{"compound": "SnGe5Se2Te4", "space_group": "Cm", "system": "+2% uniaxial strain along [001]", "method": "LDA", "calculated smallest direct gap [eV]": 0.382}
{"compound": "sphalerite ZnTe", "method": "HSE06@PBE", "calculated smallest direct gap [eV]": 2.078, "measured": "band gap = 2.3 eV (300 K)"}